{"formula": "Ag4SrBa3P2As2", "sg": "Cm", "xc": "HSE", "remark": "doubtful: it includes the strain energy of another functional's geometry", "energy relative to the composition-weighted average of Sr2Ag2PAs and Ba2Ag2PAs in their P-6m2 forms [meV per atom]": 4.095}